Computed values

GGA-PBEsol gives Ag2 Li1 Nb1 Se4 [P-42m] a theoretical largest gap near E_F of 1.147 eV and a theoretical energy gap between occupied and unoccupied states of 1.147 eV.
r2SCAN meta-GGA gives ZrNiBi [F-43m] a unit-cell parameter a of 6.240 Å.